Calculations on interstitial B in α-quartz SiO2 in P3221 (net spin 0 μB at charge +3 and 1 μB at charge +2) with DFT-HSE06 (remark: one charge is never the lowest (negative U); an unsure charge correction; the carrier changes its orbital on the way; one vibration describes it poorly; such barriers missed their lab check, and real ones can be far lower) yield a classical barrier for hole capture at charge state +2 (configuration-coordinate diagram) of 0.00 eV. With DFT-HSE06, we obtain for Al on Hf's site next to Sn on Hf's site in monoclinic HfO2 in P21/c (charge 0, spin 1/2, about C1 symmetry, nucleus: Hf with 7 O at 2.03 to 2.28 Å, 2.28 Å from the atom with the most spin) (remark: a lower, rearranged state exists) a site spin magnetisation (Voronoi-cell integration) of -0.010 electrons, a spin-up minus spin-down p occupation in the atom's PAW sphere of -0.001 electrons and a d-orbital spin population in the atom's PAW sphere of -0.009 electrons. Calculations on a Ge vacancy near the SiO2/strained Si0.5Ge0.5(001) interface (in-plane lattice parameter of Si) (2.0 Å into the Si0.5Ge0.5 from interface 2, at a site bonded to 1 Ge + 3 Si) with DFT-HSE06 (remark: one site in one model; one charge is only metastable; the defect moves or rebonds away from this site; includes a wider rearrangement of the stack; not converged with the cell's size; this method missed its lab check; includes rebonding) yield a configuration coordinate displacement ΔQ for the +2/0 transition of 34.1 amu^½ Å. Calculations on a magnesium-for-silicon substitution neighboring a titanium-for-silicon substitution (MgSi–TiSi) in beta-trisilicon tetranitride in P63/m (net spin 1 μB at charge +1 and 0 μB at charge 0) with DD-r2SCAN yield a donor level (+/0) above Ev of 0.73 eV and a donor level (+/0) below Ec of 6.22 eV. Calculations on the elementary step H2O* → OH* + H* on CH2CHCH2-covered Mo(321) with 2.7 preadsorbed CH2CHCH2 per nm² (1.11 nm² cell) with optB88-vdW//rev-vdW-DF2 (remark: the same calculation in rev-vdW-DF2 missed its lab check on clean surfaces' barriers) yield an activation energy of the reverse reaction from the separately adsorbed products of 1.97 eV and a transition-state energy relative to that on the clean surface, both referenced to the gas phase of 0.17 eV. With optB88-vdW//rev-vdW-DF2, we obtain for the reaction Ni(CH2CHCH2)2* → Ni(CH2CHCH2)* + CH2CHCH2* on Ni-terminated δ-Ni2Si(100) (axes b < a < c) precovered with 2.9 N(CH3)2 per nm² (1.05 nm² cell) (remark: the same calculation in rev-vdW-DF2 missed its lab check on clean surfaces' barriers; the layer rearranges into a higher form than its reference, and a lower one may exist; an adsorbed state may be short-lived; DFT didn't follow the whole path) an ETS − EIS, with the adsorbed reactant as initial state of 0.34 eV. With r2SCAN+rVV10, we obtain for a rearranged form of fluorinated α-Al2O3(1-102), with terminal F and bridging F, after adsorbing 1.6 HF per nm² (1.22 nm² cell) (remark: a rebuilt layer, which a real surface needn't reach; from a provisional projection) a mean ICOHP of the intact back bonds to F before the modification (lifted surface Al bonded to 1 F of the added atoms) of -5.30 eV and a mean ICOHP of the intact back bonds to F after the modification (lifted surface Al bonded to 1 F of the added atoms) of -5.76 eV. With B3LYP-D4/C-PCM with 12 explicit outer waters, we obtain for the aqueous [Ti(C6H4O2)2(OH)(H2O)]⁻ ion (octahedral, singlet, ligand bound by 4 phenolic O; ligand, in any protonation state: catecholate) an average titanium–phenolic O bond length of 1.987 Å, a mean Ti–O(hydroxido) bond length of 1.838 Å, an average Ti–OH₂ bond length of 2.085 Å, a number of H-bonds donated to outer-shell waters of 3 and a number of solute–outer water hydrogen bonds with the solute as acceptor of 6. With transition-state theory on RPBE//r2SCAN+rVV10, we obtain for the etch step (*Si)CH3 + *Si-H → *Si-*Si + CH4(g) (CH4 leaving, with a neighbour's H; once the site has reacted with 2 H2) on 4H-SiC(000-1):H (1 H per top C) (0.98 nm² cell) (remark: r2SCAN+rVV10 missed its lab check on barriers; on the hexagonally stacked one of this polytype's two terraces) a lg(k/s⁻¹) for surmounting the energy barrier at 25 °C of -2.4, a lg(k/s⁻¹) for surmounting the energy barrier at 250 °C of 4.6 and a lg(k/s⁻¹) for surmounting the energy barrier at 600 °C of 8.5. With DFT-r2SCAN, we obtain for an O atom (bonded to 1 In and 2 Ga; 2.85 Å from the defect) at an O vacancy holding one H (charge +1; as H on metal; the missing O was bonded to 2 In and 2 Ga; nearest metals Ga at 2.1 Å, In at 2.2 Å, Ga at 2.4 Å, In at 2.9 Å and In at 3.4 Å) in amorphous In-Ga oxide (In:Ga = 1:1) (remark: not checked against measurements; a learned potential made the glass; the structure isn't a minimum in HSE06; without the cell's charged background, about 0.2 eV higher per unit of positive charge; with the core hole its sign may differ) a ΔEB(O 1s, initial state) with respect to the pristine-film O average of 0.40 eV and a change in the atom's initial-state O 1s binding energy on introducing the defect of 0.32 eV. With DFT-r2SCAN, we obtain for Zn on an interstitial site at the Shockley partial with a 90° angle between Burgers vector and dislocation line in elemental silicon in Fd-3m (Burgers vector 1/6⟨112⟩, line along ⟨110⟩, glide plane (111), core structure: glide set, with the single-period reconstruction, one defect per 15.4 Å of line) (remark: this method missed its lab check; the clean core has a lower form, which was corrected for) a binding energy to the dislocation (positive = attractive) for a mid-gap Fermi level, charge state 0 at the core and +1 in the bulk of 0.98 eV, a defect–dislocation binding energy for q = +2, positive for attraction of 0.65 eV, a defect–dislocation binding energy for q = +1, positive for attraction of 0.72 eV and a defect–dislocation binding energy for q = 0, positive for attraction of 0.99 eV. Calculations on an additional O atom in a-NbN (mean over cells, without zero-point energy) with PBEsol on rescaled r2SCAN geometries (remark: not checked against measurements; a most stable site has a host atom moved to another place, and a lower one may have been missed; a cell of the glass isn't fully settled; a learned potential made the glass) yield a solution energy per atom at the most stable site relative to triplet O2 gas of -3.96 eV. With DFT-HSE06, we obtain for substitutional N on an O site with added H near the amorphous SiO2/amorphous InGaZnO4 interface (6.5 Å into the amorphous InGaZnO4 from interface 1) (remark: one site in one model; a metastable level; the glass itself may hold the carrier; the passivant doesn't stay bonded at the defect; includes a wider rearrangement of the stack; an unsure charge correction; this method missed its lab check) a Fermi level above the amorphous InGaZnO4 VBM at which charge states +4 and +3 have equal formation energy of 2.17 eV, a Fermi level above the amorphous InGaZnO4 VBM at which charge states +3 and +2 have equal formation energy of 2.38 eV and a Fermi level above the amorphous InGaZnO4 VBM at which charge states +2 and +1 have equal formation energy of 2.17 eV. With DFT-r2SCAN, we obtain for an O atom (neighbours Ga at 1.87 Å (which has 4 O), Ga at 1.88 Å (4 O), Ga at 1.92 Å (4 O); 2.56 Å from the defect) at an O vacancy holding one H (charge +1; as H on metal; the missing O was bonded to 3 Ga; nearest metals Ga at 1.9 Å, Ga at 2.2 Å, Ga at 2.6 Å, Ga at 2.7 Å and Ga at 2.9 Å) in Ga2O3 in the amorphous phase (remark: not checked against measurements; a learned potential made the glass; without the cell's charged background, about 0.2 eV higher per unit of positive charge; with the core hole its sign may differ) a ΔEB(O 1s, initial state) with respect to the pristine-film O average of 0.91 eV and a change in the atom's initial-state O 1s binding energy on introducing the defect of 0.61 eV. With RPBE on r2SCAN geometries, we obtain for interstitial Zr in amorphous NbN (relaxed from the largest voids, mean over sites) (remark: the same calculation in r2SCAN missed its lab check; a learned potential made the glass; other atoms move most in some hops; single hops understate the barrier to diffusion) a smallest single-jump activation barrier of 1.83 eV. Calculations on an O atom (bonded to 2 In and 1 Ga; to 2 In and 2 Ga without the defect; 3.09 Å from the defect) at interstitial H (charge -1; as a hydroxyl; nearest metals Ga at 2.3 Å, Ga at 2.3 Å, Ga at 2.7 Å, In at 2.8 Å and In at 2.9 Å) in non-crystalline In–Ga–Zn oxide with [In]:[Ga]:[Zn] = 2:3:1 with DFT-r2SCAN (remark: such values missed their lab check; a learned potential made the glass; metals trap two of the electrons, and in HSE06 such forms are almost never as stable as charge +1) yield an electric quadrupole coupling constant C_Q of the O-17 nucleus of 4.61 MHz and an asymmetry parameter η of the electric field gradient tensor of 0.23. With DFT-PBEsol, we obtain for an individual Fe atom on the (10-10) surface of Ru (remark: the same calculation in r2SCAN+rVV10 missed its lab check on metal adatoms) an adsorption energy referenced to the isolated gas-phase atom (negative if bound) of -5.259 eV. With r2SCAN+rVV10, we obtain for Ni5 adsorbed on single-layer 1T-PtSe2 (lowest flat-lying form) (remark: the flat form isn't level) a closest Ni···Ni contact within the cluster of 2.31 Å, a closest contact with a surface Se atom of 2.19 Å, a qB(cluster) of 0.90 e, a Hirshfeld-partitioned net spin moment on the supported cluster of 1.7 μ_B and an adhesion energy relative to the free cluster frozen in its supported geometry (positive = bound) of 5.58 eV. With HSE06 on r2SCAN geometries, we obtain for a Zn atom (bonded to 4 O at 1.96 to 2.04 Å) in a-InZnO (In:Zn = 1:3) (defect-free, quenched sample 7) (remark: such values missed their lab check; a learned potential made the glass) an electric quadrupole interaction constant C_Q(⁶⁷Zn) of 15.0 MHz. With r2SCAN on HSE06 geometries, we obtain for an indium-for-gallium substitution neighboring a nitrogen monovacancy (InGa–VN) in α-gallium mononitride (charge +2, spin 1/2, about Cs symmetry, nucleus: In with 3 N at 2.10 to 2.11 Å, part of the defect and with the most spin) a ¹¹⁵In nuclear quadrupole coupling constant of 368 MHz and a site spin magnetisation (Voronoi-cell integration) of 0.232 electrons. Calculations on the ligand transfer F* + AlCl3 → Cl* + AlFCl2, which hands Cl to a top In atom (originally bonded to 6 F) on InF3(01-12) (1.17 nm² cell) with r2SCAN+rVV10 yield a Cl-In distance of the newly formed bond in the product of 2.56 Å. With rev-vdW-DF2, we obtain for the reaction Hf(N(CH3)2)3(NH3)(Cp)* → Hf(N(CH3)2)2(NH3)(Cp)* + N(CH3)2* on Hf/N-terminated HfN(100) a hafnium-nitrogen distance in the activated complex (bond being broken) of 3.86 Å, an imaginary frequency of the transition state (magnitude, rigid slab) of 131 cm-1, a q_ads(TS), net Bader charge of -1.18 e and a zero-point energy correction to the forward activation energy of -0.16 eV. Calculations on polar orthorhombic (Pca21) Hf0.75Zr0.25O2 with Al on 6.25% of the cation sites and compensating vacancies on 1.56% of the O sites (stress-free, one quasi-random Hf23Zr7Al2O63 cell, uniform polarization reversal with oxygen crossing the cation planes, through Pbcm) with r2SCAN+rVV10 yield a volume per cation at the transition state of 32.20 Å^3 and a calculated band gap (at the transition state) of 3.8 eV. Calculations on interstitial Pt in zinc-blende GaSb in F-43m (with the pure elements as reservoirs) with r2SCAN+rVV10 with HSE06 band edges (remark: an unsure finite-size correction; a lower state may be missing; not checked against measurements) yield a midgap formation energy of 1.11 eV and a q minimizing the formation energy E_f(q) at EF = Eg/2 above the VBM of 0.00 e. With DFT-r2SCAN, we obtain for cobalt metal in P63/mmc (in tension along [2-1-13], other stresses relaxed) (remark: the same calculation in PBEsol missed its lab check; this functional wrongly puts hcp cobalt above fcc, which may make its peak early; in PBEsol an instability sets in before the peak) a theoretical tensile strength, taken at the first true-stress peak of 12.1 GPa. With r2SCAN with a full core hole, we obtain for an O atom (neighbours In at 2.13 Å (which has 5 O), In at 2.29 Å (5 O), In at 2.32 Å (6 O), In at 2.33 Å (5 O); 2.4 Å from the defect) at an O vacancy (charge 0; the missing O was bonded to 3 In; nearest metals In at 1.9 Å, In at 1.9 Å, In at 2.5 Å, In at 3.0 Å and Ga at 3.4 Å) in amorphous In-Ga-Zn oxide (In:Ga:Zn = 3:2:1) (remark: such values missed their lab check; a learned potential made the glass) an O K-edge onset energy relative to that of the same atom in the defect-free cell of -0.32 eV and a defect-induced shift of the same atom's O K-edge absorption centroid of -0.34 eV. With rev-vdW-DF2, we obtain for the reaction CH3C* + O* → CH2C* + OH* on the Rh(100) surface (remark: not checked against measurements) a ΔEr (each adsorbed species calculated separately) of 0.11 eV. With RPBE//rev-vdW-DF2, we obtain for Ir(C2H4) on Al/Ir-terminated IrAl(110) in the presence of preadsorbed AlCl (5.9 × 10¹⁴ cm⁻²) (1.02 nm² cell) (remark: the same calculation in rev-vdW-DF2 missed its lab check on clean surfaces) an E_form (ref. Ir(s), CH4(g), H2(g)) of 1.35 eV and a ΔE_ads relative to the clean surface (positive = weaker adsorption) of -1.19 eV. Calculations on an O atom (bonded to 2 In and 1 Ga; 2.84 Å from the defect) at an O vacancy holding one H (charge +1; as H on metal; the missing O was bonded to 2 In and 2 Zn; nearest metals Zn at 2.0 Å, In at 2.1 Å, In at 2.1 Å, Ga at 3.7 Å and Ga at 3.7 Å) in amorphous In-Ga-Zn oxide (In:Ga:Zn = 5:1:6) with DFT-r2SCAN (remark: such values missed their lab check; a learned potential made the glass; includes a lasting rearrangement of the glass) yield an electric quadrupole coupling constant C_Q of the O-17 nucleus of 4.49 MHz and an asymmetry parameter η of the electric field gradient tensor of 0.51. Calculations on the removal of one surface atom as C(g) on diamond(111), with one H on each top C atom, after adsorbing 2.3 O per nm² (0.88 nm² cell) with rev-vdW-DF2//r2SCAN+rVV10 (remark: not checked against measurements; an upper bound) yield a ΔE_rem (minimum over sites found, any ligands supplied by the surface) of 12.04 eV. With r2SCAN on r2SCAN+rVV10 geometries, we obtain for a C atom (in C2H5; bonded to 3 H and C) of reacted GaEt3 (split into C4H10Ga (on Al and N) and C2H5 (on Al)) on bare AlN(10-10) (coverage 1.08 per nm²) (remark: other products may be lower) an initial-state Bader charge of C (no core hole) of -0.06 e, a final-state Bader charge of C, including the core-hole charge of -1.11 e and an adsorbate Bader electron gain in the core-hole state (overstates charge transfer) of 0.15. With ωB97M-V/SMD//B3LYP-D4, we obtain for the first intermediate along the pathway for aqueous In–N cleavage by H3PO4 in InN modeled as the In(OH)2(H2O)-NH2 cluster (3 further explicit waters, etchant at 1 mol/L, a path on which the metal first binds the new group; at this point: with the bond whole and a new group other than water on the metal) a WBI(In–N_leaving) of 0.35, an IAO partial charge of the central In of 1.57 e and an intrinsic atomic orbital (IAO) charge of the departing nitrogen of -0.81 e.